Relaxed structures from a DFT study of aniline adsorbed on θ-TaN(0001), with a full layer of NH in the places of the next N

They can include metastable forms and reference structures, such as a clean host or a free molecule. Learned potentials proposed many of the starting structures, and made any amorphous part.

A slab (C6H19N49Ta48), relaxed in r2SCAN+rVV10 with the first 36 atoms held:
122
Lattice="10.1499 0 0 -5.0749 8.79 0 0 0 32.5" pbc="T T F"
Ta 0 0 6
Ta 5.075 0 6
Ta 2.537 1.465 6
Ta 7.612 1.465 6
Ta 0 2.93 6
Ta 5.075 2.93 6
Ta -2.537 4.395 6
Ta 2.537 4.395 6
Ta 0 5.86 6
Ta 5.075 5.86 6
Ta -2.537 7.325 6
Ta 2.537 7.325 6
N 3.383 0 7.44
N 8.458 0 7.44
N 0.846 1.465 7.44
N 5.921 1.465 7.44
N -1.692 2.93 7.44
N 3.383 2.93 7.44
N 0.846 4.395 7.44
N 5.921 4.395 7.44
N -1.692 5.86 7.44
N 3.383 5.86 7.44
N -4.229 7.325 7.44
N 0.846 7.325 7.44
Ta 0 0 8.88
Ta 5.075 0 8.88
Ta 2.537 1.465 8.88
Ta 7.612 1.465 8.88
Ta 0 2.93 8.88
Ta 5.075 2.93 8.88
Ta -2.537 4.395 8.88
Ta 2.537 4.395 8.88
Ta 0 5.86 8.88
Ta 5.075 5.86 8.88
Ta -2.537 7.325 8.88
Ta 2.537 7.325 8.88
N 3.383 0 10.315
N 8.458 0 10.312
N 0.846 1.464 10.312
N 5.92 1.465 10.313
N -1.692 2.93 10.312
N 3.383 2.93 10.314
N 0.847 4.396 10.313
N 5.92 4.395 10.312
N -1.691 5.861 10.313
N 3.383 5.859 10.314
N -4.228 7.325 10.314
N 0.846 7.326 10.313
Ta 0 -0.001 11.77
Ta 5.074 0 11.77
Ta 2.537 1.464 11.771
Ta 7.612 1.465 11.768
Ta 0 2.931 11.768
Ta 5.074 2.93 11.769
Ta -2.538 4.396 11.767
Ta 2.538 4.396 11.77
Ta 0.001 5.861 11.769
Ta 5.075 5.86 11.772
Ta -2.538 7.325 11.772
Ta 2.538 7.325 11.771
N 3.383 0 13.176
N 8.458 0.002 13.174
N 0.844 1.465 13.173
N 5.921 1.466 13.173
N -1.692 2.931 13.17
N 3.381 2.929 13.174
N 0.845 4.396 13.173
N 5.921 4.394 13.173
N -1.69 5.86 13.173
N 3.385 5.861 13.176
N -4.229 7.325 13.178
N 0.848 7.327 13.175
Ta 5.075 0 14.64
Ta 10.149 0 14.636
Ta 2.532 1.462 14.64
Ta 7.611 1.466 14.632
Ta -0.001 2.933 14.632
Ta 5.069 2.929 14.633
Ta -2.538 4.397 14.628
Ta 2.538 4.396 14.641
Ta 0.005 5.865 14.635
Ta 5.077 5.859 14.646
Ta -2.536 7.323 14.646
Ta 2.542 7.326 14.64
N 3.383 0.003 15.876
N 8.459 0.006 15.87
N 0.84 1.467 15.87
N 5.922 1.468 15.867
N -1.693 2.933 15.855
N 3.381 2.928 15.871
N 0.842 4.394 15.868
N 5.923 4.385 15.864
N -1.685 5.854 15.865
N 3.381 5.86 15.877
N -4.23 7.327 15.877
N 0.849 7.327 15.872
H 3.396 0.027 16.888
H 8.45 0.046 16.882
H 0.811 1.492 16.882
H 5.954 1.487 16.879
H 3.386 2.92 16.883
H 8.463 2.919 16.867
H 5.981 4.307 16.87
H 0.808 4.375 16.879
H -1.653 5.766 16.871
H 3.357 5.86 16.889
H 0.849 7.328 16.884
H -4.257 7.379 16.887
H 5.913 5.642 18.626
H -2.799 6.476 18.629
N 6.835 5.707 19.032
H 5.764 3.279 19.11
C 6.849 3.285 19.146
C -1.218 4.495 19.147
C 7.532 4.508 19.091
H -0.676 5.435 19.113
C 7.549 2.092 19.249
H 7.001 1.157 19.287
C 8.94 2.083 19.299
C -0.528 3.296 19.25
H 0.555 3.31 19.29
H 9.483 1.149 19.379

A slab (C6H19N49Ta48), relaxed in r2SCAN+rVV10 with the first 36 atoms held:
122
Lattice="10.1499 0 0 -5.0749 8.79 0 0 0 32.5" pbc="T T F"
Ta 0 0 6
Ta 5.075 0 6
Ta 2.537 1.465 6
Ta 7.612 1.465 6
Ta 0 2.93 6
Ta 5.075 2.93 6
Ta -2.537 4.395 6
Ta 2.537 4.395 6
Ta 0 5.86 6
Ta 5.075 5.86 6
Ta -2.537 7.325 6
Ta 2.537 7.325 6
N 3.383 0 7.44
N 8.458 0 7.44
N 0.846 1.465 7.44
N 5.921 1.465 7.44
N -1.692 2.93 7.44
N 3.383 2.93 7.44
N 0.846 4.395 7.44
N 5.921 4.395 7.44
N -1.692 5.86 7.44
N 3.383 5.86 7.44
N -4.229 7.325 7.44
N 0.846 7.325 7.44
Ta 0 0 8.88
Ta 5.075 0 8.88
Ta 2.537 1.465 8.88
Ta 7.612 1.465 8.88
Ta 0 2.93 8.88
Ta 5.075 2.93 8.88
Ta -2.537 4.395 8.88
Ta 2.537 4.395 8.88
Ta 0 5.86 8.88
Ta 5.075 5.86 8.88
Ta -2.537 7.325 8.88
Ta 2.537 7.325 8.88
N 3.384 0 10.314
N 8.458 0 10.313
N 0.846 1.465 10.313
N 5.921 1.465 10.314
N -1.691 2.929 10.313
N 3.383 2.93 10.314
N 0.846 4.395 10.314
N 5.921 4.395 10.312
N -1.691 5.861 10.313
N 3.383 5.86 10.313
N -4.229 7.326 10.313
N 0.846 7.325 10.314
Ta 0 0 11.771
Ta 5.076 0 11.771
Ta 2.537 1.465 11.771
Ta 7.613 1.464 11.77
Ta 0.001 2.93 11.77
Ta 5.075 2.93 11.769
Ta -2.537 4.395 11.767
Ta 2.537 4.395 11.77
Ta 0 5.861 11.77
Ta 5.075 5.861 11.768
Ta -2.537 7.326 11.77
Ta 2.538 7.325 11.771
N 3.384 0 13.175
N 8.459 0 13.176
N 0.846 1.464 13.174
N 5.921 1.466 13.174
N -1.692 2.93 13.173
N 3.383 2.93 13.174
N 0.845 4.395 13.174
N 5.92 4.396 13.17
N -1.692 5.86 13.173
N 3.383 5.859 13.174
N -4.228 7.326 13.174
N 0.846 7.326 13.175
Ta 0.001 0 14.64
Ta 5.078 0.001 14.641
Ta 2.537 1.465 14.64
Ta 7.614 1.464 14.641
Ta 0 2.928 14.636
Ta 5.074 2.931 14.632
Ta 2.535 4.395 14.64
Ta 7.611 4.394 14.629
Ta 0 5.862 14.637
Ta 5.074 5.862 14.631
Ta -2.535 7.326 14.64
Ta 2.538 7.324 14.64
N 3.385 0.002 15.874
N 8.46 -0.001 15.875
N 0.846 1.465 15.874
N 5.92 1.468 15.871
N -1.693 2.934 15.865
N 3.385 2.931 15.87
N 0.84 4.394 15.871
N 5.92 4.396 15.854
N -1.692 5.856 15.866
N 3.385 5.859 15.87
N 0.846 7.323 15.874
N 5.922 7.321 15.869
H 3.384 0.001 16.886
H 8.457 0.001 16.887
H 0.847 1.469 16.886
H 5.916 1.505 16.882
H 3.415 2.944 16.882
H -1.689 2.998 16.875
H 0.809 4.391 16.883
H 5.915 4.394 16.864
H -1.698 5.796 16.875
H 3.419 5.841 16.881
H 0.844 7.32 16.886
H 5.923 7.285 16.88
N -1.351 4.355 19.087
H -2.838 6.552 19.127
H 4.712 2.347 19.201
H 7.174 2.264 19.176
C 6.662 3.222 19.188
C 5.275 3.273 19.198
C 7.415 4.403 19.169
H 3.525 4.529 19.188
C 4.608 4.494 19.191
C 6.74 5.629 19.161
C 5.353 5.668 19.171
H 4.851 6.629 19.153
H -0.916 3.507 19.412
H -0.859 5.186 19.374

A slab (C6H19N49Ta48), relaxed in r2SCAN+rVV10 with the first 36 atoms held:
122
Lattice="10.1499 0 0 -5.0749 8.79 0 0 0 32.5" pbc="T T F"
Ta 0 0 6
Ta 5.075 0 6
Ta 2.537 1.465 6
Ta 7.612 1.465 6
Ta 0 2.93 6
Ta 5.075 2.93 6
Ta -2.537 4.395 6
Ta 2.537 4.395 6
Ta 0 5.86 6
Ta 5.075 5.86 6
Ta -2.537 7.325 6
Ta 2.537 7.325 6
N 3.383 0 7.44
N 8.458 0 7.44
N 0.846 1.465 7.44
N 5.921 1.465 7.44
N -1.692 2.93 7.44
N 3.383 2.93 7.44
N 0.846 4.395 7.44
N 5.921 4.395 7.44
N -1.692 5.86 7.44
N 3.383 5.86 7.44
N -4.229 7.325 7.44
N 0.846 7.325 7.44
Ta 0 0 8.88
Ta 5.075 0 8.88
Ta 2.537 1.465 8.88
Ta 7.612 1.465 8.88
Ta 0 2.93 8.88
Ta 5.075 2.93 8.88
Ta -2.537 4.395 8.88
Ta 2.537 4.395 8.88
Ta 0 5.86 8.88
Ta 5.075 5.86 8.88
Ta -2.537 7.325 8.88
Ta 2.537 7.325 8.88
N 3.384 0 10.313
N 8.458 0 10.313
N 0.845 1.465 10.313
N 5.921 1.466 10.313
N -1.691 2.929 10.314
N 3.384 2.931 10.314
N 0.846 4.395 10.314
N 5.921 4.395 10.312
N -1.691 5.86 10.313
N 3.383 5.859 10.314
N -4.229 7.325 10.313
N 0.846 7.325 10.313
Ta -0.001 0 11.77
Ta 5.076 0 11.768
Ta 2.537 1.466 11.768
Ta 7.613 1.465 11.77
Ta 0 2.93 11.771
Ta 5.075 2.93 11.77
Ta -2.537 4.395 11.77
Ta 2.537 4.395 11.771
Ta 0.001 5.859 11.771
Ta 5.074 5.86 11.77
Ta -2.537 7.325 11.767
Ta 2.538 7.325 11.771
N 3.384 0.001 13.169
N 8.458 0 13.176
N 0.845 1.464 13.174
N 5.921 1.467 13.173
N -1.692 2.93 13.174
N 3.385 2.93 13.174
N 0.845 4.395 13.176
N 5.922 4.397 13.174
N -1.691 5.86 13.173
N 3.384 5.86 13.175
N -4.229 7.326 13.174
N 0.845 7.324 13.174
Ta 5.077 0.001 14.63
Ta 10.146 -0.001 14.639
Ta 2.535 1.466 14.632
Ta 7.612 1.464 14.64
Ta -0.001 2.929 14.641
Ta 5.076 2.934 14.637
Ta -2.535 4.394 14.636
Ta 2.538 4.395 14.641
Ta 0 5.859 14.642
Ta 5.075 5.862 14.64
Ta -2.535 7.326 14.63
Ta 2.537 7.323 14.64
N 3.384 0.003 15.854
N 8.456 -0.001 15.875
N 0.848 1.461 15.87
N 5.917 1.464 15.868
N 3.384 2.927 15.868
N 8.456 2.931 15.873
N 0.846 4.391 15.875
N 5.924 4.398 15.872
N -1.694 5.864 15.865
N 3.383 5.86 15.874
N -4.224 7.324 15.869
N 0.844 7.327 15.869
H 3.388 0.008 16.864
H 8.456 0 16.887
H 0.879 1.446 16.882
H 5.879 1.447 16.879
H 3.388 2.882 16.879
H 8.451 2.934 16.885
H 0.845 4.396 16.887
H 5.938 4.399 16.884
H -1.767 5.883 16.875
H 3.385 5.856 16.886
H -4.181 7.324 16.88
H 0.808 7.359 16.879
N -2.511 6.239 19.138
C 4.917 0.286 19.215
H 5.989 0.449 19.219
C 2.676 1.136 19.18
C 4.047 1.372 19.194
H 1.983 1.971 19.153
H 4.432 2.385 19.179
H 0.041 6.936 19.221
C -2.024 7.537 19.206
C -0.645 7.778 19.219
H -3.969 8.46 19.159
C -2.897 8.631 19.186
H -3.469 6.111 19.419
H -1.899 5.522 19.491

A slab (C6H19N49Ta48), relaxed in r2SCAN+rVV10 with the first 36 atoms held:
122
Lattice="10.1499 0 0 -5.0749 8.79 0 0 0 32.5" pbc="T T F"
Ta 0 0 6
Ta 5.075 0 6
Ta 2.537 1.465 6
Ta 7.612 1.465 6
Ta 0 2.93 6
Ta 5.075 2.93 6
Ta -2.537 4.395 6
Ta 2.537 4.395 6
Ta 0 5.86 6
Ta 5.075 5.86 6
Ta -2.537 7.325 6
Ta 2.537 7.325 6
N 3.383 0 7.44
N 8.458 0 7.44
N 0.846 1.465 7.44
N 5.921 1.465 7.44
N -1.692 2.93 7.44
N 3.383 2.93 7.44
N 0.846 4.395 7.44
N 5.921 4.395 7.44
N -1.692 5.86 7.44
N 3.383 5.86 7.44
N -4.229 7.325 7.44
N 0.846 7.325 7.44
Ta 0 0 8.88
Ta 5.075 0 8.88
Ta 2.537 1.465 8.88
Ta 7.612 1.465 8.88
Ta 0 2.93 8.88
Ta 5.075 2.93 8.88
Ta -2.537 4.395 8.88
Ta 2.537 4.395 8.88
Ta 0 5.86 8.88
Ta 5.075 5.86 8.88
Ta -2.537 7.325 8.88
Ta 2.537 7.325 8.88
N 3.384 0 10.315
N 8.458 0 10.313
N 0.846 1.465 10.313
N 5.921 1.465 10.313
N -1.691 2.929 10.313
N 3.383 2.93 10.314
N 0.846 4.395 10.314
N 5.92 4.395 10.312
N -1.691 5.861 10.313
N 3.382 5.86 10.314
N -4.229 7.326 10.313
N 0.846 7.325 10.314
Ta 0 0 11.77
Ta 5.075 0 11.771
Ta 2.537 1.465 11.771
Ta 7.613 1.464 11.77
Ta 0 2.93 11.77
Ta 5.075 2.929 11.768
Ta -2.537 4.395 11.767
Ta 2.537 4.395 11.77
Ta 0 5.861 11.77
Ta 5.075 5.861 11.768
Ta -2.537 7.326 11.77
Ta 2.537 7.325 11.771
N 3.384 0 13.175
N 8.459 0 13.176
N 0.846 1.464 13.174
N 5.922 1.466 13.174
N -1.692 2.93 13.173
N 3.383 2.93 13.173
N 0.844 4.395 13.174
N 5.92 4.396 13.17
N -1.692 5.86 13.173
N 3.383 5.86 13.173
N -4.228 7.326 13.174
N 0.846 7.325 13.175
Ta 0 0 14.64
Ta 5.077 0.001 14.64
Ta 2.537 1.465 14.64
Ta 7.614 1.464 14.641
Ta 0 2.928 14.636
Ta 5.074 2.931 14.631
Ta 2.535 4.396 14.639
Ta 7.611 4.394 14.629
Ta 0 5.862 14.639
Ta 5.075 5.863 14.632
Ta -2.535 7.326 14.64
Ta 2.538 7.324 14.64
N 3.385 0.002 15.874
N 0.847 1.465 15.873
N 5.919 1.468 15.869
N -1.693 2.934 15.865
N 3.385 2.932 15.868
N 0.841 4.393 15.871
N 5.919 4.395 15.853
N -1.693 5.857 15.869
N 3.385 5.859 15.869
N -4.228 7.321 15.87
N 0.846 7.324 15.874
N 3.385 8.789 15.875
H 3.383 0.001 16.886
H 8.457 0.001 16.887
H 0.847 1.471 16.885
H 5.912 1.509 16.88
H 3.416 2.946 16.879
H -1.676 3.008 16.874
H 0.819 4.384 16.883
H 5.914 4.394 16.864
H -1.711 5.807 16.879
H 3.419 5.838 16.881
H 0.845 7.326 16.886
H 5.922 7.289 16.881
N -1.479 4.06 19.124
H 6.926 2.069 19.167
H 4.473 2.295 19.161
C 6.47 3.055 19.183
C 5.089 3.187 19.176
C 7.291 4.19 19.188
C 4.495 4.445 19.172
H 3.416 4.543 19.154
C 6.69 5.454 19.183
C 5.307 5.574 19.176
H -2.835 6.342 19.17
H 4.862 6.563 19.16
H -0.945 4.86 19.421
H -1.101 3.19 19.462

A slab (C6H19N49Ta48), relaxed in r2SCAN+rVV10 with the first 36 atoms held:
122
Lattice="10.1499 0 0 -5.0749 8.79 0 0 0 32.5" pbc="T T F"
Ta 0 0 6
Ta 5.075 0 6
Ta 2.537 1.465 6
Ta 7.612 1.465 6
Ta 0 2.93 6
Ta 5.075 2.93 6
Ta -2.537 4.395 6
Ta 2.537 4.395 6
Ta 0 5.86 6
Ta 5.075 5.86 6
Ta -2.537 7.325 6
Ta 2.537 7.325 6
N 3.383 0 7.44
N 8.458 0 7.44
N 0.846 1.465 7.44
N 5.921 1.465 7.44
N -1.692 2.93 7.44
N 3.383 2.93 7.44
N 0.846 4.395 7.44
N 5.921 4.395 7.44
N -1.692 5.86 7.44
N 3.383 5.86 7.44
N -4.229 7.325 7.44
N 0.846 7.325 7.44
Ta 0 0 8.88
Ta 5.075 0 8.88
Ta 2.537 1.465 8.88
Ta 7.612 1.465 8.88
Ta 0 2.93 8.88
Ta 5.075 2.93 8.88
Ta -2.537 4.395 8.88
Ta 2.537 4.395 8.88
Ta 0 5.86 8.88
Ta 5.075 5.86 8.88
Ta -2.537 7.325 8.88
Ta 2.537 7.325 8.88
N 3.383 0 10.314
N 8.458 0 10.313
N 0.846 1.464 10.313
N 5.92 1.465 10.314
N -1.693 2.93 10.313
N 3.384 2.929 10.313
N 0.846 4.395 10.312
N 5.921 4.395 10.313
N -1.692 5.86 10.313
N 3.384 5.86 10.313
N -4.229 7.325 10.314
N 0.846 7.326 10.313
Ta 0 0 11.77
Ta 5.075 0 11.771
Ta 2.538 1.464 11.77
Ta 7.611 1.466 11.771
Ta 0 2.93 11.767
Ta 5.076 2.93 11.771
Ta -2.538 4.395 11.771
Ta 2.539 4.395 11.768
Ta -0.001 5.86 11.767
Ta 5.075 5.861 11.771
Ta -2.538 7.325 11.771
Ta 2.538 7.326 11.77
N 8.458 0.002 13.176
N 0.847 1.465 13.172
N 5.92 1.465 13.176
N -1.692 2.931 13.174
N 3.383 2.928 13.173
N 0.847 4.395 13.169
N 5.919 4.395 13.177
N -1.692 5.859 13.174
N 3.383 5.86 13.173
N -4.229 7.327 13.176
N 0.847 7.325 13.173
N -1.692 8.789 13.175
Ta -0.001 0.003 14.639
Ta 2.538 1.462 14.638
Ta 7.61 1.467 14.641
Ta 0.001 2.931 14.627
Ta 5.074 2.929 14.64
Ta 2.54 4.395 14.633
Ta 7.608 4.395 14.643
Ta 0.001 5.859 14.627
Ta 5.075 5.864 14.64
Ta -2.539 7.323 14.642
Ta 2.539 7.327 14.638
Ta 0.001 8.788 14.639
N 8.46 0.003 15.874
N 0.846 1.469 15.867
N 5.918 1.462 15.875
N -1.685 2.931 15.866
N 3.38 2.93 15.87
N 0.845 4.394 15.854
N 5.914 4.395 15.875
N -1.684 5.86 15.867
N 3.379 5.859 15.87
N -4.231 7.327 15.874
N 0.846 7.32 15.867
N -1.69 8.788 15.873
H 3.386 0.01 16.885
H 5.903 1.444 16.887
H 0.839 1.51 16.878
H -1.595 2.934 16.873
H 3.345 2.947 16.882
H 0.853 4.394 16.865
H 5.872 4.393 16.886
H 3.345 5.837 16.882
H -1.596 5.856 16.874
H -4.242 7.346 16.886
H 0.836 7.28 16.878
H 3.383 8.781 16.886
H 7.363 3.549 18.666
H -2.795 5.211 18.66
H -0.809 2.246 19.127
N -2.381 4.383 19.064
C -0.994 4.39 19.109
H -0.83 6.536 19.126
C -0.273 3.19 19.158
C -0.285 5.597 19.157
C 1.099 5.598 19.25
H 1.648 2.261 19.286
C 1.111 3.202 19.251
C 1.812 4.404 19.296
H 1.627 6.545 19.284
H 2.892 4.409 19.369

A slab (C6H19N49Ta48), relaxed in r2SCAN+rVV10 with the first 36 atoms held:
122
Lattice="10.1499 0 0 -5.0749 8.79 0 0 0 32.5" pbc="T T F"
Ta 0 0 6
Ta 5.075 0 6
Ta 2.537 1.465 6
Ta 7.612 1.465 6
Ta 0 2.93 6
Ta 5.075 2.93 6
Ta -2.537 4.395 6
Ta 2.537 4.395 6
Ta 0 5.86 6
Ta 5.075 5.86 6
Ta -2.537 7.325 6
Ta 2.537 7.325 6
N 3.383 0 7.44
N 8.458 0 7.44
N 0.846 1.465 7.44
N 5.921 1.465 7.44
N -1.692 2.93 7.44
N 3.383 2.93 7.44
N 0.846 4.395 7.44
N 5.921 4.395 7.44
N -1.692 5.86 7.44
N 3.383 5.86 7.44
N -4.229 7.325 7.44
N 0.846 7.325 7.44
Ta 0 0 8.88
Ta 5.075 0 8.88
Ta 2.537 1.465 8.88
Ta 7.612 1.465 8.88
Ta 0 2.93 8.88
Ta 5.075 2.93 8.88
Ta -2.537 4.395 8.88
Ta 2.537 4.395 8.88
Ta 0 5.86 8.88
Ta 5.075 5.86 8.88
Ta -2.537 7.325 8.88
Ta 2.537 7.325 8.88
N 3.383 0 10.314
N 8.459 0 10.314
N 0.846 1.465 10.313
N 5.92 1.464 10.314
N -1.692 2.929 10.313
N 3.383 2.93 10.313
N 0.846 4.395 10.313
N 5.92 4.395 10.313
N -1.692 5.861 10.313
N 3.383 5.86 10.313
N -4.229 7.325 10.314
N 0.846 7.326 10.314
Ta 0.001 0 11.771
Ta 5.075 0 11.772
Ta 2.537 1.465 11.771
Ta 7.612 1.464 11.77
Ta 0 2.93 11.768
Ta 5.074 2.929 11.77
Ta -2.538 4.395 11.767
Ta 2.538 4.395 11.77
Ta 0 5.861 11.769
Ta 5.075 5.86 11.77
Ta -2.537 7.326 11.772
Ta 2.538 7.325 11.77
N 3.383 0.001 13.177
N 8.459 0.001 13.174
N 0.845 1.466 13.174
N 5.921 1.465 13.176
N 3.382 2.931 13.175
N 8.458 2.929 13.171
N 0.845 4.396 13.173
N 5.92 4.393 13.172
N -1.692 5.86 13.172
N 3.384 5.86 13.175
N -4.228 7.324 13.177
N 0.848 7.326 13.175
Ta 5.075 0 14.644
Ta 2.535 1.466 14.638
Ta 7.612 1.464 14.637
Ta -0.001 2.931 14.633
Ta 5.071 2.928 14.639
Ta 2.536 4.397 14.64
Ta 7.61 4.393 14.626
Ta 0.001 5.865 14.634
Ta 5.076 5.859 14.639
Ta -2.536 7.326 14.644
Ta 2.542 7.326 14.637
Ta -5.072 8.789 14.639
N 3.383 0.006 15.876
N 8.46 0.001 15.872
N 0.843 1.467 15.871
N 5.923 1.468 15.875
N -1.692 2.933 15.861
N 3.38 2.931 15.873
N 0.842 4.395 15.863
N 5.922 4.392 15.866
N -1.692 5.85 15.855
N 3.383 5.861 15.874
N 0.85 7.325 15.874
N 5.92 7.322 15.877
H 8.455 0.018 16.884
H 3.378 0.062 16.886
H 0.817 1.494 16.883
H 5.948 1.49 16.886
H -1.686 2.948 16.873
H 3.382 2.941 16.885
H 0.798 4.379 16.874
H 5.967 4.381 16.877
H -1.692 5.771 16.861
H 3.388 5.859 16.885
H 0.895 7.3 16.884
H 5.883 7.323 16.888
H -2.276 7.321 18.641
H -0.619 7.384 18.621
H 0.771 5.473 19.131
C -1.379 5.579 19.148
N -1.428 6.966 19.06
C -2.56 4.831 19.231
C -0.152 4.904 19.197
H 6.633 5.345 19.195
C -0.116 3.522 19.32
C -1.292 2.782 19.398
H 6.71 2.892 19.413
H 0.844 3.018 19.351
C 7.638 3.45 19.354
H 8.892 1.703 19.492
